Compound; Symmetry; Method; B (HSE06) [GPa]; Shear modulus calculated with the HSE06 hybrid functional [GPa]; Young's modulus E from the HSE06 hybrid functional [GPa]
Lu2O2S; P-3m1; HSE06 hybrid DFT; 133; 75; 189